Calculations on the reaction cyclo[C(CCH)CHCHCHCHCH]* → cyclo[C(CCH)CCHCHCHCH]* + H* on Mo(110) precovered with 10.7 O per nm² (1.12 nm² cell) with r2SCAN+rVV10//rev-vdW-DF2 (remark: not checked against measurements; the layer rearranges into a higher form than its reference, and a lower one may exist; the layer rearranges into a lower form than its reference; the layer has a lower arrangement that the search missed) yield a reaction energy (each species adsorbed separately) of 0.29 eV.

With RPBE//rev-vdW-DF2, we obtain for the surface reaction CH3NC(CH2)NCH2(a) → CH3NCCH2(a) + CH2N(a) on Si-terminated MnP-structured RhSi(011) (axes b < a < c) (remark: not checked against measurements) a reaction energy (each species adsorbed separately) of -0.46 eV.

Calculations on the surface reaction SiH2Cl(a) → SiHCl(a) + H(a) on the Si termination of hexagonal MoSi2(10-11) with optB88-vdW//rev-vdW-DF2 (remark: not checked against measurements; a pose with a barely broken bond is lower) yield a reaction energy (each species adsorbed separately) of -0.68 eV.

With r2SCAN+rVV10, we obtain for the reaction Hacac → acac* + H* (by O-H scission, opening one of the surface's Si-O bonds; Hacac = acetylacetone (enol)) on amorphous SiO2 film surface with an areal OH density of 4.1/nm² (1.45 nm² supercell) (remark: not checked against measurements; one patch of a glass that a learned potential made; the slab has a lower form) a reaction energy (from the separated reactants to the adsorbed products) of -0.96 eV.

With rev-vdW-DF2, we obtain for the elementary step Ti(NH2)I2* → Ti(NH2)I* + I* at the N/Ti-terminated (100) surface of TiN (remark: this method puts whole depositions too far uphill) a reaction energy (each species adsorbed separately) of 0.58 eV.

Calculations on CCN* dissociation into CN* and C* on the Al-terminated Al3Ta(110) surface with optB88-vdW//rev-vdW-DF2 (remark: not checked against measurements) yield a reaction energy (each species adsorbed separately) of 1.24 eV.

Calculations on the reaction RuO(Cp)* → Ru(Cp)* + O* on Ru(0001) with r2SCAN+rVV10//rev-vdW-DF2 (remark: this method puts whole depositions too far uphill) yield a reaction energy (each species adsorbed separately) of -0.71 eV.

With rev-vdW-DF2//r2SCAN+rVV10, we obtain for the reaction MoCp2H2 → C10H11Mo* + H* (by C-H scission, with further changes of bonds; MoCp2H2 = bis(cyclopentadienyl)dihydridomolybdenum) on bare C54 TiSi2(001) surface (1.57 nm² supercell) (remark: not checked against measurements; other bonds change too; the slab has a lower form) a reaction energy (from the separated reactants to the adsorbed products) of -2.34 eV.

Calculations on Ta(CH3O)N* → Ta(CH3O)* + N* on ε-TaN(10-11) (N-terminated) with rev-vdW-DF2 (remark: this method puts whole depositions too far uphill) yield a reaction energy (each species adsorbed separately) of 0.90 eV.

With optB88-vdW//r2SCAN+rVV10, we obtain for the reaction [C5H7O2]* + Mo(cht)(CO)3 → [C5H7O2]Mo(cht)(CO)2* + CO (Mo(cht)(CO)3 = tricarbonyl(cycloheptatriene)molybdenum) at a full inhibitor layer of acetylacetone (enol) (bound by Hacac + OH* → C5H7O2* + H2O; 3.6 per nm²) on amorphous Al2O3 film surface with an areal OH density of 7.2/nm² (1.11 nm² supercell) (remark: not checked against measurements; one patch of a glass that a learned potential made; the slab has a lower form) a reaction energy (from the separated reactants to the adsorbed products) of 0.59 eV.

Calculations on the reaction MeSO3H → O3SMe* + H* (by O-H scission, opening one of the surface's Si-N bonds; MeSO3H = methanesulfonic acid) on amorphous Si3N4 with 4.3 NH2 and 4.3 NH per nm² (1.16 nm² cell) with r2SCAN+rVV10 (remark: not checked against measurements; its edge-sharing tetrahedra may be unusually reactive; one patch of a glass that a learned potential made; the slab has a lower form) yield a reaction energy (from the separated reactants to the adsorbed products) of -1.36 eV.

Calculations on dissociation of adsorbed OH into H* and O* on Rh(111) at an O precoverage of 11.9 nm⁻² (surface cell area 1.01 nm²) with r2SCAN+rVV10//rev-vdW-DF2 (remark: not checked against measurements; the slab's lower magnetic state isn't used) yield a reaction energy (each species adsorbed separately) of 0.46 eV.

With r2SCAN+rVV10//rev-vdW-DF2, we obtain for the reaction Co(Me-amd)2* → Co(CH3NC(CH3)NCH2)(Me-amd)* + H* on Co(0001) (Me-amd: N,N'-dimethylacetamidinate) (remark: this method puts whole depositions too far uphill; its magnetic state may differ from rev-vdW-DF2's; may be bound too weakly, as this method favours another spin) a reaction energy (each species adsorbed separately) of 0.13 eV.

Calculations on the reaction Cl* + H* → HCl(g) (recombinative desorption) at two neighbouring atoms of a step's edge (Ge-Cl and Ge-H) on stepped Si(001)-(2×1) with nonrebonded SB steps, H-terminated except at the reaction site (4.73 nm² surface cell) with HSE06-D3(BJ)//r2SCAN+rVV10 with a ωB97M-V cluster correction (remark: not checked against measurements; a state with two lone dangling bonds may have a lower, spin-polarized form) yield a reaction energy (to the adsorbed products, before desorption) of 2.15 eV.

Calculations on dissociation of surface-bound cyclo[CH(SiI3)CHCHCHCH] into cyclo[CH(SiI2)CHCHCHCH]* and I* on TaSi2(10-12) terminated by Si with rev-vdW-DF2 (remark: not checked against measurements; the surface itself rearranges) yield a reaction energy (each species adsorbed separately) of -1.63 eV.

Calculations on the reaction O-H* + Mo(NtBu)2(NMe2)2 → O-Mo(NtBu)(NHtBu)(NMe2)2* (Mo(NtBu)2(NMe2)2 = bis(tert-butylimido)bis(dimethylamido)molybdenum) on native oxide of molybdenum, modeled as amorphous MoO3 with 4.1 OH per nm² (1.46 nm² supercell) with rev-vdW-DF2//r2SCAN+rVV10 (remark: not checked against measurements; one patch of a glass that a learned potential made) yield a reaction energy (from the separated reactants to the adsorbed products) of -1.96 eV.

With rev-vdW-DF2, we obtain for the elementary step cyclo[CH(SiCl3)CHCHCHCH]_ads → Cp_ads + SiCl3_ads at the silicon-terminated CoSi2(111) surface (remark: not checked against measurements) a reaction energy (each species adsorbed separately) of -0.75 eV.

Calculations on the reaction O-H* + Hf(NMe2)4 → O-Hf(NMe2)3* + HNMe2 (Hf(NMe2)4 = tetrakis(dimethylamido)hafnium) at a full inhibitor layer of 1,2,4-triazole (bound by triazole + OH* → C2H2N3* + H2O; 4.2 per nm²) on amorphous HfO2 film surface with an areal OH density of 6.7/nm² (1.19 nm² supercell) with HSE06-D3(BJ)//r2SCAN+rVV10 (remark: not checked against measurements; a surface atom is drawn up, over an unknown barrier; one patch of a glass that a learned potential made) yield a reaction energy (from the separated reactants to the adsorbed products) of -0.20 eV and a reaction energy (from the separated reactants to the separated products) of -0.11 eV.

With r2SCAN on r2SCAN+rVV10 geometries, we obtain for the reaction Si-N + HF → Si-F + H-N of one molecule with one Si-N bond in amorphous SiCN:H with a hydrogen content of 39 at.% (simulation cell Si36N22C28H54) (single typical site: bond length 1.72 Å, Si under attack with 3 N and 1 C neighbors, departing N with 1 H and 2 Si neighbors at 118° and 128° to the bond) (remark: the same calculation in r2SCAN+rVV10 missed its lab check on reaction energies; the glass is a bond-switching model) a reaction energy (from the free gas and the empty glass, negative if favourable) of -0.32 eV.

With rev-vdW-DF2, we obtain for the reaction Ni(iPr-dad)* → Ni* + iPr-dad* on Ni-terminated δ-Ni2Si(100) (axes b < a < c) (iPr-dad: 1,4-diisopropyl-1,4-diazabutadiene) (remark: this method puts whole depositions too far uphill) a reaction energy (each species adsorbed separately) of 0.12 eV.

With rev-vdW-DF2, we obtain for the surface reaction Ti(N(CH3)2)(ads) → Ti(ads) + N(CH3)2(ads) on Al3Ti(110) (Al termination) (remark: this method puts whole depositions too far uphill; the program warned about an electronic state) a reaction energy (each species adsorbed separately) of 0.42 eV.

Calculations on the reaction B-O + NH3 → B-NH2 + H-O of one molecule with one B-O bond in borophosphosilicate glass with three B and two P to 14 Si (modelled as Si28B6P4O75) (at one 1.37 Å bond picked for a low transition state, with the attacked B bonded to 3 O, and the leaving O to 1 B and 1 Si at an angle of 144° to the bond) with r2SCAN+rVV10 (remark: this method missed its lab check on reaction energies; the glass is a bond-switching model) yield a reaction energy (from the free gas and the empty glass, negative if favourable) of 0.23 eV.

With optB88-vdW//r2SCAN+rVV10, we obtain for the reaction Hf(NMe2)4 → Hf(NMe2)3* + NMe2* (Hf(NMe2)4 = tetrakis(dimethylamido)hafnium) at a full inhibitor layer of ethanethiol (bound by EtSH → C2H5S* + ½ H2; 6.1 per nm²), less one molecule per cell, on bare W(110) surface (1.48 nm² supercell) (remark: not checked against measurements) a reaction energy (from the separated reactants to the adsorbed products) of 0.60 eV.

With rev-vdW-DF2, we obtain for the reaction IrF6* + Si* → IrF5* + SiF* on Ir(111) (remark: this method puts whole depositions too far uphill) a reaction energy (each species adsorbed separately) of -2.69 eV.